{"compound": "GeSiAsP", "space_group": "P3m1, #156", "method": "r2SCAN+rVV10 and r2SCAN", "remark": "signs depend on the cell's orientation", "piezoelectric strain coefficient (d15) [pC/N]": 4.4, "piezoelectric strain coefficient (d22) [pC/N]": 1.4, "piezoelectric strain coefficient (d31) [pC/N]": -0.4, "piezoelectric strain coefficient (d33) [pC/N]": 1.6}